Computed values

formula & symmetry & case & theory & result \\
\hline
monoclinic CaGe4O9 & C2 & - & PBEsol & elastic Debye temperature 444.6 K \\
tetragonal GeSi3 & I-42d & uniaxial [100] strain of -1.5% & Tersoff (force field) & energy relative to the unstrained cell 1.437 meV/atom; uniaxial stress, positive in tension -1.466 GPa \\
TaZnGaMg & I-4m2 & on the lattice of TaZnGaAl & r2SCAN & resistivity times mean free path, ρλ (in the basal plane) 12.95 10⁻¹⁶ Ω m²; resistivity times mean free path, ρλ (along c) 8.635 10⁻¹⁶ Ω m² \\
ReB2-type ruthenium diboride & - & uniaxial [0001] strain of +2% & HSE06 & density of states within about 0.2 eV of the Fermi level 0.229 states/eV per atom; uniaxial stress, positive in tension 16.25 GPa \\